First-principles data

When the intermetallic BaScAu (100) surface (P4/nmm, #129) (7.2 Å thick) is calculated with r2SCAN+D3(BJ)-ATM, the near-Fermi-level density of states (DOS, window half-width ≈ 0.2 eV) is 1.581 states/eV per atom.

We ran r2SCAN+rVV10 on Si_Co^0 (next to 2 Hf and 6 Si) in Hf3Co2Ni2Si5 (hafnium cobalt nickel silicide) (Pmm2, #25) (24-atom host supercell) and found that its near-Fermi-level density of states (DOS, window half-width ≈ 0.4 eV) is 0.213 states/eV per atom.

We ran DFT (r2SCAN) on CrTiHfN3 (chromium titanium hafnium nitride) (P3m1, #156) (remark: not the ground state) and found that its lattice constant a is 3.073 Å and its c-axis length is 7.366 Å.

When Va_Ni^0 (next to 4 N) in RbNiC2N2Br (I4/mmm, #139) (28-atom host supercell) is calculated with r2SCANh (remark: doubtful), the calculated largest energy gap near the Fermi level is 1.026 eV, the calculated gap between the highest occupied and lowest unoccupied levels is 1.026 eV, the net spin magnetization integrated over the cell is 2 μ_B and the highest spin magnetic moment among all atomic sites is 1.651 μ_B.

When Co2ZnSi (cobalt zinc silicide) (P4/mmm, #123) is calculated with DFT-LDA (remark: doubtful: it includes the strain energy of another functional's geometry), the ΔE_f is -0.4 eV/atom.

When the intermetallic Au3Ag (100) surface (I4/mmm, #139) (6.1 Å thick) is calculated with r2SCAN+SOC (remark: doubtful: it includes the strain energy of another functional's geometry), the γ_surf is 1.1 J/m2.

We ran DFT (r2SCAN) on Ga substituting for Si in HfRh4Zn2Si (P4/mmm) (1 in 4) and found that its near-Fermi-level density of states (DOS, window half-width ≈ 0.4 eV) is 0.222 states/eV per atom.

We ran hybrid DFT (HSE06) on Bi_W^0 in bismuth tungsten oxide (Bi2WO6) (P4_2/mnm, #136) (36-atom cell, μ_i = μ_i(pure element)) (remark: doubtful: it includes the strain energy of another functional's geometry) and found that its energy of formation is 6.5 eV.

When SnTe3 (tin telluride) (P4/mmm, #123) is calculated with hybrid DFT (HSE06), the near-Fermi-level density of states (DOS, window half-width ≈ 0.2 eV) is 0.410 states/eV per atom.

We ran HISS on the intermetallic TiPt5 (100) surface (Cmmm, #65) (5.8 Å thick) and found that its near-Fermi-level density of states (DOS, window half-width ≈ 0.2 eV) is 0.402 states/eV per atom.

When the (010) facet of zinc telluride (ZnTe) (Pmmn, #59) (13.2 Å thick) is calculated with HSEsol, the calculated direct band gap is 2.361 eV. As measured, bulk ZnTe (F-43m) has a band gap of 2.26 eV (298 K).

We ran r2SCAN+D3(BJ) on a sheet of TaW2S4Se2 (Cm) (1 layer) and found that its average distance from each atom to its closest neighbor is 2.437 Å, its vertical distance between the top and bottom atoms is 3.269 Å, its lattice constant a is 3.279 Å and its cell length b is 17.04 Å.

When the Eu2PBr (10-10) surface (R-3m, #166) (4.9 Å thick) is calculated with HSEsol, the total magnetic moment per atom is 3.5 μB per atom.

We ran SevenNet-l3i5 (machine-learned potential) on Ga2GeBi (I-42d, #122) and found that its ΔE_f is 0.0 eV/atom.

We ran r2SCAN+D3(BJ)-ATM on a neutral Cu interstitial in HfCu2Al (P63/mmc) (32-atom cell, from the pure elements) and found that its energy of formation is 0.3 eV.

We ran GAM on Zn_Cr^0 in intermetallic CrIr2Zn (P4/mmm, #123) (32-atom cell, μ_i = μ_i(pure element)) (remark: doubtful: it includes the strain energy of another functional's geometry) and found that its energy of formation is 0.8 eV.

We ran hybrid DFT (HSE06) on the (110) facet of Fr2KAlCl6 (francium potassium aluminum chloride) (Fm-3m, #225) (15.0 Å thick) and found that its calculated direct band gap is 5.252 eV.

We ran DFT (r2SCAN) on Hf_Nb^0 in TiHf2NbC4 (titanium hafnium niobium carbide) (P2/m, #10) (32-atom host supercell) and found that its near-Fermi-level density of states (DOS, window half-width ≈ 0.4 eV) is 0.190 states/eV per atom.

We ran hybrid DFT (HSE06) on the wurtzite-derived Mg2SbN3 (100) surface (5.1 Å thick) and found that its electron affinity is 2.9 eV.

We ran r2SCAN+D3(BJ) on As substituting for O (site 6 of 7) in Zn2SeMoO7 (P21) (1 in 28) (remark: doubtful: it includes the strain energy of another functional's geometry) and found that its substitution energy E_sub is 6.0 eV.

When Ta4GaTe4S4 (F-43m, #216) is calculated with r2SCAN+SOC, the near-Fermi-level density of states (DOS, window half-width ≈ 0.4 eV) is 0.500 states/eV per atom.

When Ti2Ta2NbRu5 (P4/mmm) is calculated with DFT (r2SCAN), the lattice constant a is 3.067 Å and the c-axis length is 16.28 Å.

We ran PBEsol+D3(BJ) on the (110) facet of lithium aluminium oxide (LiAlO2) (I4_1/amd, #141) (5.5 Å thick) and found that its IP is 6.0 eV.

We ran WC on the (0001) facet of BiAs3 (bismuth arsenide) (R-3m, #166) (7.3 Å thick) (remark: doubtful) and found that its near-Fermi-level density of states (DOS, window half-width ≈ 0.2 eV) is 0.203 states/eV per atom.